Simulation summary

| compound | symmetry | case | method | remark | result | measured |
|---|---|---|---|---|---|---|
| tetragonal CsHI2 | I4/mcm | [100] axis strained by -1.5%, remaining dimensions unchanged | GGA-PBEsol | - | hole mass (harmonic mean over directions) 0.935 m_e; energy relative to the unstrained cell 0.452 meV/atom; uniaxial stress, positive in tension -0.243 GPa | - |
| monoclinic ordered ZnSe0.25Te0.5S0.25 | Cm | -0.8% [001] uniaxial strain | GLLB-SC | - | hole mass (harmonic mean over directions) 0.335 m_e | - |
| hexagonal ordered NaSe0.5S0.5 | P63mc | -1.6% biaxial strain parallel to (10-10) | GLLB-SC | doubtful | hole mass (harmonic mean over directions) 1.008 m_e | - |
| hexagonal RbCoO2 | P63/mmc | - | GGA-PBEsol | - | hole mass (harmonic mean over directions) 5.410 m_e; shear modulus (Hill average) 80.43 GPa; Young's modulus (Hill average) 202.4 GPa; elastic constant C11 283.4 GPa; elastic constant C12 92.21 GPa; elastic constant C13 65.93 GPa | - |
| MgZn3Hg2S6 | P1 | - | r²SCAN | - | hole mass (harmonic mean over directions) 0.438 m_e; shear modulus (Hill average) 24.49 GPa; Young's modulus (Hill average) 65.58 GPa; Poisson's ratio (Hill average) 0.339; longitudinal speed of sound in a polycrystal 4.431 km/s | - |
| rhombohedral ordered Ca2AsBr0.5I0.5 | R-3m | - | r²SCAN | - | hole mass (harmonic mean over directions) 0.651 m_e; shear modulus (Hill average) 21.49 GPa; Young's modulus (Hill average) 53.34 GPa; elastic constant C11 72.50 GPa; elastic constant C12 21.01 GPa | - |
| C8H18N2O4 | C2/m | at 1 GPa | vdW-DF | doubtful | hole mass (harmonic mean over directions) 4.059 m_e | - |
| 8H-SiC | - | -2.4% biaxial strain parallel to (11-20) | GGA-PBEsol | - | hole mass (harmonic mean over directions) 0.584 m_e; energy relative to the unstrained cell 21.97 meV/atom; mean in-plane stress, positive in tension -13.72 GPa | unstrained SiC (alpha, wurtzite, P63mc): hole mass = 1 m_e (300 K) |
| orthorhombic SnGe2O4 | Pmc21 | - | r²SCAN | - | hole mass (harmonic mean over directions) 0.888 m_e | - |
| rhombohedral ordered Hf0.5Ti0.5NiSi | R3m | -1.5% biaxial strain parallel to (0001) | GGA-PBEsol | - | hole mass (harmonic mean over directions) 0.921 m_e; energy relative to the unstrained cell 7.263 meV/atom; mean in-plane stress, positive in tension -5.197 GPa | - |
| rhombohedral C4F6 | R-3m | - | HSE06+D3(BJ) | doubtful | hole mass (harmonic mean over directions) 8.442 m_e | - |
| rhombohedral HfTeHI | R3m | - | rVV10 | - | hole mass (harmonic mean over directions) 0.627 m_e | - |
| rhombohedral PbBi2S4 | R-3m | - | vdW-DF-C09 | - | hole mass (harmonic mean over directions) 0.212 m_e | - |
| orthorhombic CS2 | Pbcn | - | rVV10 | - | hole mass (harmonic mean over directions) 1.001 m_e | - |
| KSnH | P21/m | - | BEEF-vdW | - | hole mass (harmonic mean over directions) 0.329 m_e; shear modulus (Hill average) 8.62 GPa; Young's modulus (Hill average) 21.57 GPa; Poisson's ratio (Hill average) 0.251; longitudinal speed of sound in a polycrystal 2.949 km/s | - |
| Sc2TaNbO8 | Pnc2 | +2.4% biaxial strain in the (001) plane | GGA-PBEsol | - | hole mass (harmonic mean over directions) 2.108 m_e; energy relative to the unstrained cell 13.40 meV/atom; mean in-plane stress, positive in tension 7.938 GPa | - |
| rhombohedral CaAgTeBr | R-3m | in the CaAgTeI lattice | rev-vdW-DF2 | - | hole mass (harmonic mean over directions) 0.539 m_e | - |
| Sn2SSe3 | C2/m | C2/m order with 46% unlike pairs | r2SCAN+D3(BJ) | - | hole mass (harmonic mean over directions) 0.649 m_e; energy relative to the Cm order with 50% unlike pairs 0.186 meV/atom | - |
| RhC6N6H3 | P-31m | +1.2% biaxial strain in the (0001) plane | rVV10 | doubtful: it relaxed to a cell whose proportions differ from the given one's by over 8% | hole mass (harmonic mean over directions) 3.016 m_e; energy relative to the unstrained cell 0.180 meV/atom; mean in-plane stress, positive in tension 0.169 GPa | - |
| monoclinic Cu2SiS3 | Cc | at 10 GPa | r²SCAN | - | hole mass (harmonic mean over directions) 0.685 m_e | - |
| monoclinic Ga2S3 | Cm | +1.6% [001] uniaxial strain | LMBJ | doubtful | hole mass (harmonic mean over directions) 1.371 m_e | - |
| wurtzite MgSe | - | [11-20] axis strained by -2.25%, remaining dimensions unchanged | WC | - | hole mass (harmonic mean over directions) 0.559 m_e; energy relative to the unstrained cell 2.913 meV/atom; uniaxial stress, positive in tension -1.589 GPa | - |
| orthorhombic ordered Mg0.2Zn0.8Se0.8Te0.2 | Imm2 | - | GGA-PBEsol | - | hole mass (harmonic mean over directions) 0.277 m_e | - |
| monoclinic Zn3Si2GeP6 | C2 | - | GGA-PBEsol | - | hole mass (harmonic mean over directions) 0.237 m_e | - |